Calculated properties

[DFT-PBEsol] tetragonal Al3V [I4/mmm], randomly distributed V vacancies, DO22 structure, 6.2 defects/100 lattice sites = 25% of V positions: shortest V–V distance = 3.71 Å, smallest separation between any vanadium atom and its nearest aluminum neighbour = 2.63 Å, shortest Al–Al distance = 2.60 Å